First-principles data

| compound | space group | case | method | remark | net spin moment of the cell [μB] | largest spin moment on one atom [μB] |
|---|---|---|---|---|---|---|
| trigonal Cd₅ZnSe₃Te₃ | P3m1 | substitutional Bi on the Te site (Bi_Te) (site 2 of 3), site fraction 1/9 | r2SCAN | doubtful: the moment doesn't fit the electron count, so bands are partly filled on this k-mesh | 0.540 | 0.101 |
| cubic MgZrF₆ | - | substitutional Bi on the Zr site (Bi_Zr), site fraction 1/4 | r2SCAN+rVV10 | - | 1 | 0.195 |